DFT results

Cs2SnP2Se6 (space group P21/c) was studied in r2SCAN+rVV10, where its electron DOS effective mass equals 1.6 m_e, its effective conduction band density of states (300 K) equals 5.1e+19 per cm³, its energy of the next conduction band above the lowest one equals 0.00 eV, its effective hole mass equals 5.3 m_e, its m_h* (DOS) equals 6.6 m_e and its valence band effective density of states N_v at 300 K equals 4.3e+20 per cm³.

Within r2SCAN, monoclinic Na2CuP4O12 (space group C2/c) is found to have an electron DOS effective mass of 13 m_e, an effective conduction band density of states (300 K) of 1.2e+21 per cm³, an energy offset of the next same-spin conduction band of 0.00 eV, a separation between E_c↑ and E_c↓ of 3.22 eV, a m_h* (DOS) of 13 m_e and a valence band effective density of states N_v at 300 K of 1.2e+21 per cm³.

Within r2SCAN+rVV10, KBiSn2Br8 (space group P2/m) is found to have an electron DOS effective mass of 1.4 m_e, an effective conduction band density of states (300 K) of 4.3e+19 per cm³, an energy of the next conduction band above the lowest one of 0.22 eV, an effective hole mass of 0.66 m_e, a m_h* (DOS) of 0.65 m_e and a valence band effective density of states N_v at 300 K of 1.3e+19 per cm³.

trigonal CaMg2Sb2 (space group P-3m1) was studied in r2SCAN+rVV10, where its electron DOS effective mass equals 1.1 m_e, its effective conduction band density of states (300 K) equals 2.9e+19 per cm³, its energy of the next conduction band above the lowest one equals 1.10 eV, its effective hole mass equals 0.33 m_e, its m_h* (DOS) equals 0.41 m_e and its valence band effective density of states N_v at 300 K equals 6.6e+18 per cm³.

Within r2SCAN+U, AgNiInF6 (space group P-31c) is found to have an electron DOS effective mass of 0.52 m_e, an effective conduction band density of states (300 K) of 9.4e+18 per cm³, an energy offset of the next same-spin conduction band of 1.30 eV, an effective hole mass of 9.2 m_e, a m_h* (DOS) of 20 m_e and a valence band effective density of states N_v at 300 K of 2.2e+21 per cm³.

tetragonal Sr2CuInO3S (space group P4/nmm) was studied in r2SCAN, where its electron DOS effective mass equals 0.27 m_e, its effective conduction band density of states (300 K) equals 3.5e+18 per cm³, its energy of the next conduction band above the lowest one equals 0.82 eV, its effective hole mass equals 1.4 m_e, its m_h* (DOS) equals 3.5 m_e and its valence band effective density of states N_v at 300 K equals 1.7e+20 per cm³.

monoclinic CuSb(PO4)2 (space group P21/m) was studied in r2SCAN, where its electron DOS effective mass equals 2.5 m_e, its effective conduction band density of states (300 K) equals 1e+20 per cm³, its energy offset of the next same-spin conduction band equals 0.06 eV, its effective hole mass equals 2.0 m_e, its m_h* (DOS) equals 5.6 m_e and its valence band effective density of states N_v at 300 K equals 3.3e+20 per cm³.

Within r2SCAN+U, Ni5HfO4(BO3)2 (space group Pnma) is found to have an electron DOS effective mass of 10 m_e, an effective conduction band density of states (300 K) of 8.5e+20 per cm³, an energy offset of the next same-spin conduction band of 0.00 eV, an effective hole mass of 4.3 m_e, a m_h* (DOS) of 4.5 m_e and a valence band effective density of states N_v at 300 K of 2.4e+20 per cm³.

Within r2SCAN+U, rhombohedral Tl2CaCoF6 (space group R-3m) is found to have an electron DOS effective mass of 0.76 m_e, an effective conduction band density of states (300 K) of 1.7e+19 per cm³, an energy offset of the next same-spin conduction band of 0.41 eV, a separation between E_c↑ and E_c↓ of 0.04 eV, an effective hole mass of 28 m_e and a m_h* (DOS) of 26 m_e.

Within r2SCAN, orthorhombic InTaO4 (indium tantalate) (space group Pbcn) is found to have an electron DOS effective mass of 1.1 m_e, an effective conduction band density of states (300 K) of 3.1e+19 per cm³, an energy of the next conduction band above the lowest one of 0.33 eV, an effective hole mass of 2.7 m_e, a m_h* (DOS) of 4.9 m_e and a valence band effective density of states N_v at 300 K of 2.7e+20 per cm³.

Within r2SCAN, monoclinic Ca3SnSi2O9 (space group P21/c) is found to have an electron DOS effective mass of 0.54 m_e, an effective conduction band density of states (300 K) of 1e+19 per cm³, an energy of the next conduction band above the lowest one of 0.78 eV, an effective hole mass of 12 m_e, a m_h* (DOS) of 12 m_e and a valence band effective density of states N_v at 300 K of 1e+21 per cm³.

Within r2SCAN, PbCuPuS3 (space group P21/m) is found to have an electron DOS effective mass of 3.8 m_e, an effective conduction band density of states (300 K) of 1.9e+20 per cm³, an energy offset of the next same-spin conduction band of 0.00 eV, a separation between E_c↑ and E_c↓ of 0.78 eV, an effective hole mass of 2.5 m_e and a m_h* (DOS) of 2.1 m_e.

orthorhombic BaBi2Ta2O9 (barium bismuth tantalate) (space group Cmc21) was studied in r2SCAN, where its electron DOS effective mass equals 1.1 m_e, its effective conduction band density of states (300 K) equals 3e+19 per cm³, its energy of the next conduction band above the lowest one equals 0.07 eV, its effective hole mass equals 3.7 m_e, its m_h* (DOS) equals 5.6 m_e and its valence band effective density of states N_v at 300 K equals 3.4e+20 per cm³.

trigonal K3Mg2MnF9 (space group P-3m1) was studied in r2SCAN+U, where its electron DOS effective mass equals 0.34 m_e, its effective conduction band density of states (300 K) equals 4.9e+18 per cm³, its energy offset of the next same-spin conduction band equals 2.86 eV, its separation between E_c↑ and E_c↓ equals 0.34 eV, its effective hole mass equals 18 m_e and its m_h* (DOS) equals 21 m_e.

MgVF5 (space group C2/c) was studied in r2SCAN+U, where its electron DOS effective mass equals 20 m_e, its effective conduction band density of states (300 K) equals 2.2e+21 per cm³, its energy offset of the next same-spin conduction band equals 1.18 eV, its m_h* (DOS) equals 38 m_e, its valence band effective density of states N_v at 300 K equals 5.8e+21 per cm³ and its energy separation to the next valence band of the same spin equals 0.21 eV.

Within r2SCAN, Ba5H(BO3)3 (space group C2221) is found to have an electron DOS effective mass of 3.2 m_e, an effective conduction band density of states (300 K) of 1.4e+20 per cm³, an energy of the next conduction band above the lowest one of 0.16 eV, an effective hole mass of 6.1 m_e, a m_h* (DOS) of 5.5 m_e and a valence band effective density of states N_v at 300 K of 3.2e+20 per cm³.

triclinic C12H8AgF3N2O4S (space group P-1) was studied in r2SCAN+rVV10, where its electron DOS effective mass equals 9.3 m_e, its effective conduction band density of states (300 K) equals 7.1e+20 per cm³, its energy of the next conduction band above the lowest one equals 0.04 eV, its m_h* (DOS) equals 19 m_e, its valence band effective density of states N_v at 300 K equals 2e+21 per cm³ and its VB1–VB2 splitting equals 0.00 eV.

Ba2AgPuO6 (space group C2/m) was studied in r2SCAN, where its electron DOS effective mass equals 6.1 m_e, its effective conduction band density of states (300 K) equals 3.8e+20 per cm³, its energy offset of the next same-spin conduction band equals 0.01 eV, its effective hole mass equals 3.8 m_e, its m_h* (DOS) equals 5.6 m_e and its valence band effective density of states N_v at 300 K equals 3.3e+20 per cm³.

Within r2SCAN+rVV10, monoclinic Cs3Zr2P5S18 (space group Cc) is found to have an electron DOS effective mass of 4.8 m_e, an effective conduction band density of states (300 K) of 2.6e+20 per cm³, an energy of the next conduction band above the lowest one of 0.00 eV, an effective hole mass of 11 m_e, a m_h* (DOS) of 6.8 m_e and a valence band effective density of states N_v at 300 K of 4.5e+20 per cm³.

monoclinic Sr2NiTeO6 (space group P21/c) was studied in r2SCAN+U, where its electron DOS effective mass equals 0.42 m_e, its effective conduction band density of states (300 K) equals 6.8e+18 per cm³, its energy offset of the next same-spin conduction band equals 0.23 eV, its effective hole mass equals 1.8 m_e, its m_h* (DOS) equals 2.5 m_e and its valence band effective density of states N_v at 300 K equals 9.7e+19 per cm³.

monoclinic MnVO4 (space group C2/m) was studied in r2SCAN+U, where its electron DOS effective mass equals 2.2 m_e, its effective conduction band density of states (300 K) equals 8.3e+19 per cm³, its energy offset of the next same-spin conduction band equals 0.07 eV, its effective hole mass equals 6.7 m_e, its m_h* (DOS) equals 13 m_e and its valence band effective density of states N_v at 300 K equals 1.2e+21 per cm³.

tetragonal Cs2CeI2Br4 (space group I4/mmm) was studied in r2SCAN+rVV10, where its electron DOS effective mass equals 35 m_e, its effective conduction band density of states (300 K) equals 5.2e+21 per cm³, its energy of the next conduction band above the lowest one equals 0.18 eV, its effective hole mass equals 1.3 m_e, its m_h* (DOS) equals 3.1 m_e and its valence band effective density of states N_v at 300 K equals 1.4e+20 per cm³.

Within r2SCAN+U+rVV10, monoclinic NiSe2O5 (nickel diselenite) (space group C2/c) is found to have an electron DOS effective mass of 1.6 m_e, an effective conduction band density of states (300 K) of 4.9e+19 per cm³, an energy offset of the next same-spin conduction band of 0.19 eV, an effective hole mass of 4.5 m_e, a m_h* (DOS) of 6.5 m_e and a valence band effective density of states N_v at 300 K of 4.2e+20 per cm³.

cubic Rb2AgGdF6 (space group Fm-3m) was studied in r2SCAN, where its electron DOS effective mass equals 0.34 m_e, its effective conduction band density of states (300 K) equals 5.1e+18 per cm³, its energy offset of the next same-spin conduction band equals 0.82 eV, its separation between E_c↑ and E_c↓ equals 0.08 eV, its effective hole mass equals 3.2 m_e and its m_h* (DOS) equals 13 m_e.